* orthorhombic rhodium monosilicide (RhSi) in Pnma, orthorhombic, migration of the tungsten interstitial, axes b < a < c: r2SCAN Bader charge on W in the most stable configuration 0.56 e, magnetic moment of the tungsten atom in the minimum-energy configuration 0.46 μB, relaxation volume in the lowest-energy state 24.1 Å3, d_min(W-Si) in the lowest-energy configuration 2.47 Å, d_min(W-Rh) in the lowest-energy configuration 2.48 Å
* pristine AlN(10-10), surface Al atom (bonded to H and 3 N; 0.1 Å above the adsorbate-free surface's top heavy atom; one of 2 alike) beside reacted Si2H6 (split into H4Si2 (on N) and 2 × H (on Al)), coverage 1.08 per nm²: HSE06 ΔSCF on r2SCAN+rVV10 geometries (remark: its lab check passed, but had no case like this; its calibration, in a metal, may not carry over; other products may be lower) E_B(Al 2p3/2) (adsorbate-free surface E_vac = 0, calibrated to one experimental line) 77.76 eV
* α-cristobalite SiO2(101) with 4.9 single silanols per nm², reaction O-AlH2(NMe3)* + O3 → O-AlH(NMe3)(OOOH)* (oxidant's insertion; following O-H* + AlH3(NMe3) → O-AlH2(NMe3)* + H2; the grafted Al is bonded to one O of the surface), 1.63 nm² cell: r2SCAN+rVV10 (remark: not checked against measurements) adsorption energy before reaction (negative if bound) -0.34 eV, reaction energy from separated reactants to product -4.27 eV, reaction energy at the most stable site found, from separated reactants to product -4.37 eV
* Ni45Al30O25 as a non-crystalline solid, melt-quenched, begun with parallel moments: LDA on PBEsol geometries (remark: its elements have begun to separate, so it may depend on the cell's size; a learned potential made the glass) mean local moment magnitude 0.02 μB, maximum absolute atomic magnetic moment 0.44 μB
* alpha-quartz germanium(IV) oxide, yttrium-silicon pair (Y_{Ge}–Si_{Ge}), charge 0, spin 1/2, about C1 symmetry, nucleus: Ge with 4 O at 1.73 to 1.74 Å, 4.42 Å from the atom with the most spin: DD-PBE0 on HSE06 geometries (remark: a lower, rearranged state exists) ⁷³Ge quadrupolar coupling constant 8.31 MHz, Voronoi spin population of the atom 0.000 electrons
* reaction Ir(EtCp)(CO)2* → Ir(CO)2* + (EtCp)* on Ir(111) precovered with 5.6 NH per nm², 1.61 nm² cell: harmonic transition-state theory on rev-vdW-DF2 (remark: this method missed its lab check on clean surfaces' barriers; the layer has a lower arrangement that the search missed; the barrier may be too high, as the path starts above the reactants' lowest state; the layer rearranges into a higher form than its reference, and a lower one may exist; the search may have missed a lower arrangement of the layer; no saddle, and the path may rise further; may be too fast, as any rise to the separated fragments isn't counted) log₁₀ of the reaction probability per gas-surface collision at 300 °C, without blocking by the layer 0.0
* MoCl5 adsorbed on Si0.5Ge0.5(100) with OH on the Si and H on the Ge of each dimer, on alternate sides of the row, coverage 0.82 per nm², intact: RPBE-D3//r2SCAN+rVV10 (remark: not checked against measurements; the gap nearly closes, so it's sensitive to the cell and method; one random arrangement of the alloy) adsorbate binding energy E_b (more negative = stronger binding) -1.48 eV
* a-In–Ga–Zn–O with cation ratio In:Ga:Zn = 4:1:1, O atom (neighbours Ga at 1.80 Å (which has 4 O), Ga at 1.91 Å (5 O), In at 2.08 Å (5 O)), defect-free, quenched sample 6: LAK ΔSCF on r2SCAN geometries (remark: not checked against measurements; a learned potential made the glass) O 1s XPS binding energy shift vs. the mean over O atoms in the defect-free film 0.46 eV
* monoclinic HfO2(001) on amorphous SiO2, O atom (bonded to 4 Hf at 2.07 to 2.35 Å; 2.6 Å from the defect's centre; 2.4 Å into the monoclinic HfO2 from the interface) at an O vacancy (charge +2; 3.5 Å into the monoclinic HfO2 from the interface) in a stack: HSE06 (remark: one small model of the interface; atoms move off their sites; the defect has rebonded away from its first site) ground-state intrinsic atomic orbital (IAO) charge on the oxygen atom -0.82 e
* elemental silicon-I, hydrogen-silver pair (H_{i}–Ag_{Si}), charge 0, spin 1, about C3v symmetry, nucleus: Si with 1 H at 1.49 Å and 3 Si at 2.33 Å, 4.29 Å from the atom with the most spin: r2SCAN on HSE06 geometries (remark: not fully relaxed; the isotropic part lacks core polarization) A_iso(²⁹Si) 2.59 MHz, silicon-29 dipolar hyperfine coupling constant (A∥ − A_iso)/2 0.27 MHz
* the reaction Ir(CH2CHCH)* → Ir* + CH2CHCH* on Al/Ir-terminated IrAl(110) precovered with 5.9 Al(CH3) per nm², 1.02 nm² cell: harmonic transition-state theory on r2SCAN+rVV10//rev-vdW-DF2 (remark: the same calculation in rev-vdW-DF2 missed its lab check on clean surfaces' barriers; the layer rearranges into a higher form than its reference, and a lower one may exist; an adsorbed state may be short-lived; the saddle is mainly another motion than the bond's breaking) log10 of the forward rate constant in s⁻¹ at 200 °C -9.4, log10 of the forward rate constant in s⁻¹ at 300 °C -5.3, log10 of the forward rate constant in s⁻¹ at 400 °C -2.4
* β-Si3N4(0001) with 6.0 OH and 6.0 NH per nm², etch step (*N)2(*NH)Si(OH) + HF(g) + HF(g) → (*N)(*NH)SiF(OH) + *NH + HF(g) (HF breaking the Si-N back bond (to *N), with a second HF as the proton's relay), 1.50 nm² cell: transition-state theory on rev-vdW-DF2//r2SCAN+rVV10 (remark: r2SCAN+rVV10 missed its lab check on barriers; a higher saddle may lie on the way; the saddle may be that of another motion; the surface is metastable, as it has a lower form) log10(k/s⁻¹) for barrier crossing from the adsorbed state at 25 °C -8.5, log10(k/s⁻¹) for barrier crossing from the adsorbed state at 250 °C 0.5, log10(k/s⁻¹) for barrier crossing from the adsorbed state at 600 °C 5.2
* In-doped Zn2SnO4 (P4122), 6.25% In_Zn, 1.5×10²¹ cm⁻³, periodic array of neutral dopants, site beside 6 O, at the undoped r2SCAN lattice, site symmetry 2, no spin-orbit coupling: r2SCAN (remark: the same calculation in HSE06 missed its lab check; another form is close in energy, and other methods may prefer it) Fermi level with the valence band maximum set to zero 3.333 eV, energy upshift ΔE of the fundamental absorption edge 1.321 eV, electron conductivity effective mass 0.470 m_e, plasma energy E_p without background dielectric screening 2.13 eV
* B3 aluminium arsenide, aluminum vacancy, net spin 2 μB at charge +1 and 3 μB at charge 0, in a metastable form at charge +1: DD-r2SCAN (remark: the same atoms are lower as another defect; may be a broken-symmetry spin state; the spin is unsure; such values missed their lab check) E_em for electron capture at q = +1 (vertical, if radiative) 1.96 eV, E_abs for hole photoemission to the valence band from q = +1 (vertical) 0.38 eV
* ferroelectric Pca2_1 Hf0.5Zr0.5O2(001) film sandwiched between B-terminated TiB2(0001) electrodes under short-circuit conditions, 8 cation planes thick, ordered alloy, AlB2-type TiB2 strained to fit the film, abrupt single-domain model, polarization counted from cubic fluorite: PBEsol on r2SCAN+rVV10 geometries (remark: the same calculation in r2SCAN+rVV10 missed its lab check; includes any change in the interface's bonding) Φ_n(P away from electrode) − Φ_n(P toward electrode) -0.96 eV
* polar Pca2₁ HfO2 containing Nd on 6.25% of cation sites together with compensating O-site vacancies on 1.56% of O sites, clamped to the polar phase's (111) plane at -2% biaxial strain, in its own lowest orientation, one quasi-random Hf30Nd2O63 cell: r2SCAN+rVV10 (remark: not checked against measurements) shortest pseudocubic lattice parameter 5.026 Å, intermediate pseudocubic lattice constant 5.061 Å, longest pseudocubic lattice parameter 5.212 Å
* tetragonal copper dialuminide (CuAl2) in I4/mcm, tetragonal, osmium at the copper position, rich limits set by the pure elements or spontaneous vacancies, ignoring other compounds: RPBE on r2SCAN geometries (remark: not checked against measurements) dissolution energy of Os from bulk Os (Cu-rich) -0.43 eV, dissolution energy of Os from bulk Os (Al-rich) -0.89 eV
* phosphorus at the asymmetric Σ9 (111)/(-1-15)[1-10] tilt boundary in face-centered cubic copper, most stable site, one solute atom per 1.00 nm²: r2SCAN distance between the phosphorus solute and its closest copper neighbor 2.38 Å, q_Bader of the P solute -0.56 e, site volume of the P solute from Voronoi tessellation 11.3 Å3
* aminated monoclinic HfO2(001) (bridging NH2: 3.8 nm⁻², bridging OH: 3.8 nm⁻²), F atom (bonded to B; accepting an H bond from N, accepting an H bond from O) of intact adsorbed BF3, coverage 0.95 per nm²: PBEsol ΔSCF on r2SCAN+rVV10 geometries (remark: not checked against measurements; the surface is metastable, as it has a lower form) F 1s binding energy shift relative to F bonded to B in gas-phase BF3 -4.10 eV
* C in Fd-3m, O on C's site next to Sn on C's site, charge -1, spin 1/2, about C1 symmetry, nucleus: C with 4 C at 1.52 to 1.55 Å, 2.3 Å from the atom with the most spin: HSE06 smallest-magnitude principal value of the ¹³C hyperfine tensor 20.5 MHz, ¹³C hyperfine tensor eigenvalue with the second-largest absolute value 21.1 MHz, largest-magnitude principal component of the carbon-13 HFC tensor 28.1 MHz, core spin-polarisation contribution to the ¹³C Fermi contact term -1.50 MHz
* second transition state in the aqueous oxidation of the Ge-Ge bond of Ge(OGeH3)2(GeH3)-GeH3 (a cluster model of germanium under its native oxide) by HO2⁻, 3 further explicit waters, etchant at 1 mol/L, multistep oxidation; at this point: Ge-O forms, Ge-Ge breaks and O-O breaks: B3LYP-D4/C-PCM Ge-Ge bond distance (bond to the leaving group) 2.630 Å, magnitude of the imaginary vibrational frequency 492 cm-1
* W(110) with a (2×1) half-layer of O in threefold hollows, band of the C-H stretch of CH3 bonded to N (mixed with the symmetric C-H stretch of CH3 bonded to Si; the higher in wavenumber of 2 such; one mode per cell) at the reacting site after the step SiMe3(NMe2) → SiMe3* + NMe2*, 1.1 nm² cell: r2SCAN+rVV10 (remark: the product may have lower forms) bond length averaged over the stretching bonds 1.097 Å, k_∥ (Cartesian, interatomic, along the bond) 28.8 eV/Å², portion of the band attributable to the stated motion 65 %
* zircon-type ZrSiO4, migration of the palladium interstitial, path: the lowest for long-range travel along one line, charge 0: r2SCAN (remark: a rival form or path lies close; it may have changed its form; not checked against measurements) diffusion barrier at +2% equibiaxial strain in the (001) plane 0.060 eV
* OH-terminated anatase TiO2(001) (4.7 terminal OH nm⁻²), N atom (bonded to C and N, and to Ti of the surface) of intact adsorbed 1,2,4-triazole, coverage 0.78 per nm²: r2SCAN+rVV10 (remark: the real surface's full reconstruction is left out) nitrogen–carbon bond length 1.33 Å, d(N–N) 1.35 Å, adsorbate–surface N–Ti bond length 2.22 Å, height z (z = 0 at the top heavy atom of the adsorbate-free surface) 0.6 Å
* fluorinated α-Al2O3 (0001) surface with an F coverage of 10.2 nm⁻², reaction Al* + 3 F* + Hdmae(g) → Al vacancy + AlF2(dmae)(g) + HF(g) (dmae = 2-dimethylaminoethoxide) at a top Al atom (originally bonded to 3 F and 3 O), in a rebuilt form of the surface, 1.37 nm² cell: RPBE//r2SCAN+rVV10 (remark: r2SCAN+rVV10 missed its lab check on which materials etch; the surface has many rebuilt forms, and lower ones may exist) overall reaction energy, normalized per atom removed 2.26 eV
* indium gallium oxide (amorphous, 1 In per 2 Ga), O atom (bonded to 3 Ga; 3.18 Å from the defect) at an O vacancy holding one H (charge -1; as H on metal; the missing O was bonded to 2 In and 1 Ga; nearest metals In at 1.9 Å, In at 1.9 Å, Ga at 1.9 Å, In at 3.3 Å and Ga at 3.5 Å): r2SCAN (remark: not checked against measurements; a learned potential made the glass; metals trap two of the electrons, and in HSE06 such forms are almost never as stable as charge +1; without the cell's charged background, about 0.2 eV higher per unit of positive charge; with the core hole its sign may differ) O 1s binding energy shift in the initial-state approximation, relative to the O mean in the pristine film 0.01 eV, initial-state O 1s core-level binding energy shift relative to the same atom in the defect-free structure -0.10 eV
* Ta_Ge-doped rutile-type GeO2 (P42/mnm) at 2.08% Ge-site occupancy (7.5×10^20 cm^-3), periodic array of neutral dopants, at the undoped r2SCAN lattice, no spin-orbit coupling: r2SCAN (remark: not checked against measurements; dopant states pin the Fermi level, so the carrier count is an estimate) magnetic moment per dopant atom 0.85 μB, spin magnetic moment at the Ta site 0.59 μB, spin magnetic moment on the atoms coordinating Ta -0.05 μB
* aqueous-phase oxidation of In(OH)2(H2O)-SbH2 (a model cluster for InSb) with Br2 at the In-Sb bond, 3 further explicit waters, etchant at 1 mol/L, multistep oxidation: ωB97M-V/SMD//B3LYP-D4 (remark: this method missed its lab check; no saddle was found, so a constrained structure stands in for it; includes the metal's uptake of water; the metal may hold too few waters) Gibbs energy of the first transition state relative to the separated reactants, Sb-Br forms and Br-Br breaks, 25 °C 13.9 kJ mol⁻¹
* amorphous In-Ga-Zn oxide (In:Ga:Zn = 1:2:1), O atom (bonded to 2 Ga and 1 Zn at 1.83 to 1.90 Å), defect-free, quenched sample 7: HSE06 on r2SCAN geometries (remark: such values missed their lab check; a learned potential made the glass) ¹⁷O NMR quadrupolar coupling parameter C_Q 5.98 MHz
* Ruddlesden-Popper Sr5Sn4O13, stress-free: r2SCAN+rVV10 (remark: not checked against measurements) ΔE with respect to 4 SrSnO3 in the perovskite structure + 1 SrO in the rock-salt structure -105.9 meV per formula unit
* InGaZnO4 (amorphous, surface OH: 6.9 nm⁻²), band of the O-H stretch of OH bonded to Ga and In (one mode per cell) at the reacting site before the step O-H* + O-AlMe2* → (O)2AlMe* + CH4 (earlier: AlMe3 monomer binds at O-H and loses Me as CH4), 1.2 nm² cell: PBEsol (remark: one small patch, and a learned potential made the glass) bond length averaged over the stretching bonds 0.974 Å
* monolayer AlGaSeTe2 in the α-In2Se3 structure (bottom to top: Te-Al-Se-Ga-Te), the polar form is the one with its fourfold metal below, in the reversed form with its fourfold metal above, on the polar form's lattice: r2SCAN+rVV10 (remark: not checked against measurements; the gap closes away from the polar form, so it's sensitive to the k-mesh; the polar form is unstable) total energy minus that of the polar structure -309.50 meV per 5-atom cell